Task: estimate the MVS result for rhombohedral strontium ruthenium oxide (Sr4RuO6) (#167).
Answer: density of states within about 0.4 eV of the Fermi energy 0.222 states/eV per atom, spin polarisation near the Fermi level -99.93 % and maximum atom-resolved spin moment 1.540 μ_B

Task: estimate the DFT-r2SCAN result for the point defect Ge_Al (site 3 of 5) in tetragonal Zn-Ga-Al compound ZnGa3Al12 (#123) (site fraction 1/24).
Answer: density of states within about 0.4 eV of the Fermi energy 0.340 states/eV per atom

Q: What does DFT-PBEsol give for Nb substituting for Ta in D022 TaAl3 (I4/mmm) (1 in 9)?
A: The density of states within about 0.4 eV of the Fermi energy is 0.182 states/eV per atom.

Task: estimate the r2SCAN+D3(BJ)-ATM+SOC result for orthorhombic titanium silicide (Ti5Si) (#65).
Answer: density of states within about 0.4 eV of the Fermi energy 1.140 states/eV per atom

Q: What does DFT-PBEsol give for the point defect Zr_Ti (site 2 of 3) in rhombohedral titanium vanadium carbide (Ti7VC4) (#160) (7.14% Zr doping)?
A: The density of states within about 0.4 eV of the Fermi energy is 0.624 states/eV per atom.

Task: estimate the vdW-DF-cx result for the point defect Ni_In (6-fold site) in trigonal Pd-In compound Pd2In3 (#164) (site fraction 1/18).
Answer: density of states within about 0.4 eV of the Fermi energy 0.455 states/eV per atom

Q: What does AM05 give for hexagonal niobium aluminum tin carbide (Nb4AlSnC2) (#187)?
A: The density of states within about 0.4 eV of the Fermi energy is 0.462 states/eV per atom.

Task: estimate the DFT-r2SCAN result for a neutral O vacancy (site 1 of 2) in Ca3TaO6 (R-3) (40-atom cell).
Answer: density of states within about 0.4 eV of the Fermi energy 0.750 states/eV per atom

Q: What does DFT-HSE06 give for tetragonal chromium cobalt boride (Cr2CoB2) (#127)?
A: The density of states within about 0.4 eV of the Fermi energy is 0.182 states/eV per atom, the spin polarisation near the Fermi level is 38.26 % and the maximum atom-resolved spin moment is 1.962 μ_B.

Task: estimate the r2SCAN+rVV10 result for the neutral point defect Vac_Co in shandite Co3Se2Sn2 (supercell of 28 atoms).
Answer: density of states within about 0.4 eV of the Fermi energy 0.399 states/eV per atom, spin polarisation near the Fermi level -17.84 % and maximum atom-resolved spin moment 1.534 μ_B

Q: What does DFT-r2SCAN give for the point defect Y_La in hexagonal La-Ir compound LaIr (#194) (site fraction 1/16)?
A: The density of states within about 0.4 eV of the Fermi energy is 0.427 states/eV per atom.

Task: estimate the DFT-PBEsol result for a neutral Ni vacancy (next to 2 Co, 4 Fe and 6 Ni) in Fe3Co2Pt3Ni4 (Pm) (24-atom cell).
Answer: density of states within about 0.4 eV of the Fermi energy 0.896 states/eV per atom, spin polarisation near the Fermi level -44.51 %, net spin magnetization integrated over the cell 30.32 μ_B and maximum atom-resolved spin moment 2.994 μ_B

Task: estimate the MS-PBEl result for the neutral point defect Vac_Ca (12-fold site) in monoclinic Ca-Ag compound Ca5Ag (#12) (supercell of 36 atoms).
Answer: density of states within about 0.4 eV of the Fermi energy 1.016 states/eV per atom

Q: What does DFT-r2SCAN give for trigonal Au-In-Sn compound Au5InSn6 (#164)?
A: The density of states within about 0.4 eV of the Fermi energy is 0.391 states/eV per atom.

Q: What does MS0 give for the neutral point defect Rh_In in trigonal Sc-Rh-In-Sn compound Sc3RhIn3Sn2 (#157) (supercell of 27 atoms)?
A: The density of states within about 0.4 eV of the Fermi energy is 0.389 states/eV per atom.

Q: What does DFT-r2SCAN give for monoclinic C3N2Ti8 (#12)?
A: The density of states within about 0.4 eV of the Fermi energy is 0.463 states/eV per atom.